Formula & Space group & Method & Remark & Formation energy per atom [eV/atom] \\
\hline
rhombohedral Sb2YZr & R-3m, rhombohedral & optB88-vdW & - & -0.90 \\
orthorhombic AuNb & Cmme, orthorhombic & r²SCAN+SOC & - & -0.16 \\
cubic BaLaNaO6W & F-43m, cubic & HSE & - & -2.68 \\
ScCuSe2 & C2/m & r²SCAN+rVV10 & doubtful: it includes the strain energy of another functional's geometry & -1.30 \\
orthorhombic SeSnSrTe & Pmm2, orthorhombic & DFT-LDA & doubtful: it includes the strain energy of another functional's geometry & -1.13 \\
cubic PbSc3 & Pm-3m, cubic & PET-OMat-S (machine-learned potential) & - & -0.27 \\
MgGa2SiP4 & I-42m & GGA-PBEsol & - & -0.40 \\
orthorhombic BeCl3Rb & Cmc21, orthorhombic & r²SCAN & - & -1.95 \\
Zr3Ti3Ge2Si & P-62m & PET-OMat-S (machine-learned potential) & - & -0.77 \\
monoclinic Co6In2Sc3Zn & C2/m, monoclinic & HSE & - & 0.04 \\
monoclinic PtSTe3Ti & Pm, monoclinic & DFT-LDA & doubtful: it includes the strain energy of another functional's geometry & -0.65 \\
SrCa3Ag6Ge2 & R3m & r²SCAN+SOC & - & -0.29 \\
tetragonal Hf2InPd & P4/mmm, tetragonal & rSCAN & - & -0.41 \\
cubic CoGaHfOs & F-43m, cubic & RPA@r²SCAN & - & -0.41 \\
tetragonal P4SnTl2Zn & I-42m, tetragonal & MACE-MPA-0 (machine-learned potential) & - & 0.02 \\
tetragonal CMoN2Nb2 & I4/mmm, tetragonal & GAM & - & -0.02 \\
hexagonal Ga4LaSc & P6/mmm, hexagonal & HSE & - & -0.68 \\
monoclinic Al2In3N8Sc3 & P2/m, monoclinic & DFT-LDA & doubtful: it includes the strain energy of another functional's geometry & -1.16 \\
La6MoO12 & R-3 & optB88-vdW & doubtful: it includes the strain energy of another functional's geometry & -3.54 \\
rhombohedral FH4Li5 & R-3m, rhombohedral & GGA-PBEsol & - & -0.94 \\
monoclinic Al4Hf6NbTa & C2/m, monoclinic & rev-vdW-DF2 & doubtful: it includes the strain energy of another functional's geometry & -0.27 \\
orthorhombic GaH4InK2 & Amm2, orthorhombic & optB88-vdW & - & -0.23 \\
CdSnGe2As4 & I-4 & PET-OMat-S (machine-learned potential) & doubtful: it relaxed to a cell whose proportions differ from the given one's by over 8% & 0.03 \\
monoclinic Ge2SrZn2 & C2/m, monoclinic & HSE & doubtful: it includes the strain energy of another functional's geometry & -0.39 \\